Calculated properties

Compound; Symmetry; System; Method; Result
C14 YMg2; -; -; r²SCAN; "ρ_a(300 K) 37 micro-ohm cm; ρ (I ∥ c) at room temperature 46 micro-ohm cm"
K2NaInP2; Ibam; valence-band holes; HSE06 + spin-orbit coupling; "Seebeck coefficient S at T = 600 K and doping concentration 1e+18 cm⁻³ 698 uV/K; Seebeck coefficient S at T = 600 K and doping concentration 1e+19 cm⁻³ 500 uV/K; Seebeck coefficient S at T = 600 K and doping concentration 1e+20 cm⁻³ 305 uV/K; Seebeck coefficient S at T = 600 K and doping concentration 1e+21 cm⁻³ 134 uV/K"
SrAl2Te2Se2; Cccm; temperature: 300 K; r²SCAN+rVV10; "κ_L 1.2 W/(m K); isotopically pure lattice thermal conductivity 1.2 W/(m K); phonon thermal conductivity κ_ph in grains of size 100 nm 0.94 W/(m K); lattice thermal diffusivity 0.92 mm²/s; ρc_v 1.28 MJ/(m³ K); anharmonic phonon line width in % of frequency (heat-capacity-weighted average) 2.5"
Li7Ge2; Cmmm; -; HSE06 + spin-orbit coupling; "intrinsic Seebeck coefficient at room temperature -3 uV/K; intrinsic Seebeck coefficient at 600 K -6 uV/K; intrinsic Seebeck coefficient at 900 K -8 uV/K"
LaSnF7; P2_1; -; r²SCAN; max. polar LO freq. 629 1/cm
Sr4ZrTi3O12; Pmmm; n-type carriers; r²SCAN + spin-orbit coupling; "Seebeck coefficient S at room temperature and doping concentration 1e+18 cm⁻³ -608 uV/K; Seebeck coefficient S at room temperature and doping concentration 1e+19 cm⁻³ -410 uV/K; Seebeck coefficient S at room temperature and doping concentration 1e+20 cm⁻³ -222 uV/K; Seebeck coefficient S at room temperature and doping concentration 1e+21 cm⁻³ -79 uV/K"
schiavinatoite (NbBO4); -; -; r²SCAN; max. polar LO freq. 1143 1/cm
SrBiVO5; P-1; at 600 K; r²SCAN; "50% quantile of the κ_L-weighted phonon frequency distribution for a 100 nm grain size 45 1/cm; 90% quantile of the κ_L-weighted phonon frequency distribution for a 100 nm grain size 520 1/cm"